α-AlF3(01-12) at its fivefold site, ligand transfer F* + HCOOH → HCOO* + HF, which hands HCOO to a top Al atom (originally bonded to 5 F), 1.92 nm² cell | RPBE//r2SCAN+rVV10 (remark: r2SCAN+rVV10 missed its lab check on barriers; a lower path may exist) | activation barrier (from the adsorbed state): 1.75 eV | transition-state energy (relative to the separated reactants): 0.58 eV | reverse barrier (from the adsorbed products): 1.41 eV
the gas-phase reaction ZrCp2(OiPr)2 → ZrCp2(OH)(OiPr) + propene | ωB97M(2)//PBE0-D3(BJ) (remark: not checked against measurements) | activation enthalpy at 298 K (one step): 262.1 kJ/mol